| crystal | symmetry | system | theory | result |
|---|---|---|---|---|
| La3RuSn (0 1 0) | P21/m | 10.9 Å slab | r2SCAN | D(E) averaged from about 0.2 eV below to about 0.2 eV above EF 0.745 states/eV per atom |
| Al2SeSCl2 | Pm | - | HSE06+D3 | volume per atom 25.3 Å³ per atom |
| LaOH | F-43m | (110) surface, 6.0 Å film | HSE12s | calculated lowest direct band-gap energy E_dir 4.048 eV |
| Sc4IrZn3 | P4/mmm | neutral Zn vacancy (site 1 of 3), 32-site supercell | r2SCAN | D(E) averaged from about 0.4 eV below to about 0.4 eV above EF 0.600 states/eV per atom |